Calculated properties

Compound	Space group	Case	Method	Remark	Result
ReMoS2Se2	C2/m	-	PBE+D3(BJ)	-	a 25.41 Å; unit-cell parameter b 3.167 Å; cell length c 5.519 Å; ρ_calc 7.723 g/cm³; average distance from each atom to its closest neighbor 2.426 Å; cell angle beta (conventional cell) 102.4 degrees
(010)-oriented CaSn surface	Cmcm	22.9 Å film	LDA	-	average DOS within approximately ±0.2 eV of the Fermi level 0.459 states/eV per atom
(100)-oriented SrAuSi3 surface	I4mm	4.5 Å film	PBE	-	average distance from each atom to its closest neighbor 2.666 Å; vertical distance between the film's topmost and bottommost nuclei 2.617 Å; smallest interatomic separation 2.479 Å
RuAl2	I4/mmm	neutral H interstitial, 27-atom cell, Al-rich	r2SCAN	-	formation enthalpy 1.09 eV
Cr5Te3S5	Cm	-	SevenNet-l3i5 (machine-learned potential)	-	bulk modulus 51 GPa
(010)-oriented MgSiSb2 surface	Pna2_1	13.5 Å film	HSE06@PBE	-	calculated energy band gap 1.27 eV
(100)-oriented CuSn4AuBi4 surface	C2	6.6 Å film	PBE	-	surface energy per unit area 0.31 J/m²
PdIr3Si8	Cmmm	-	r2SCAN+rVV10	doubtful: it includes the strain energy of another functional's geometry	formation energy -0.45 eV atom⁻¹
(11-20)-oriented C40 MoSi2 surface	-	3.8 Å film	HSE06	-	calculated energy band gap 0.00 eV
GeSi5N8	Pm	neutral nitrogen vacancy (site 6 of 8), 28-atom cell	PBE	-	average displacement of first-nearest-neighbor atoms away from the defect site -0.032 Å; largest displacement of a host atom 0.046 Å
(11-20)-oriented SnSi2Ge3 surface	P3m1	4.1 Å film, hydrogen-capped	LDA	-	IP 4.89 eV
Ta2HfAlC2	P-6m2	tin replacing aluminum (next to 6 Al and 6 Ta), 1 in 6	PBE	-	energy of substitution 0.62 eV